Computed values

Compound; Theory; Remark; Forward activation barrier from the adsorbed reactant [eV]
Hf(NH3)(a) → Hf(NH2)(a) + H(a) on HfN(100)-Hf/N; r2SCAN+rVV10//rev-vdW-DF2; "the same calculation in rev-vdW-DF2 missed its lab check; the program warned about an electronic state; the barrier may be too low, as DFT didn't follow the whole path"; 0.34
surface reaction PFO_ads → PF_ads + O_ads on single-crystal Mo(110); r2SCAN+rVV10//rev-vdW-DF2; the same calculation in rev-vdW-DF2 missed its lab check; 0.48
surface decomposition of TiHF3* to TiF3* + H* on the Al termination of Al3Ti(110); rev-vdW-DF2; this method missed its lab check; 0.87
B–C bond cleavage (BC* → B* + C*) on the (10-15) face of Ru; RPBE//rev-vdW-DF2; -; 0.98